We ran r²SCAN on GaPt2Ca5 in I4/mcm, #140 and found that its Vzz at the Ga nucleus is 1.13 ×10²¹ V/m², its asymmetry parameter η of the Ga EFG tensor is 0.00, its Ga quadrupolar coupling magnitude is 4.68 MHz and its frequency of the uppermost Ga NQR line is 2.34 MHz.

We ran r²SCAN on Ga3PtY3Si2 in P-62m, #189 and found that its Y-4d N(EF) per eV per Y atom is 0.53, its Pt-5d N(EF) per eV per Pt atom is 0.37, its Ga-4s N(EF) per eV per Ga atom is 0.098, its Ga-4p N(EF) per eV per Ga atom is 0.25 and its Si-3p N(EF) per eV per Si atom is 0.15.